Computed values

Within DFT (PBE), GaSb (space group F-43m) (on the lattice of GaBi) is found to have a mean nearest-neighbour (NN) spacing of 2.795 Å and a Sb-site bond length averaged over the 4 nearest neighbours of 2.795 Å.
La2CuIn (space group P4/mmm) (on the lattice of La2CuAl) was studied in DFT (PBE), where its mean nearest-neighbour (NN) spacing equals 3.176 Å and its In-site bond length averaged over the 14 nearest neighbours equals 3.523 Å.